First-principles data

We ran MS-PBEl on TiSi2-type TiGe2 and found that its calculated energy band gap is 0.00 eV. In the lab, it shows a band gap of 0 eV (metallic, no gap).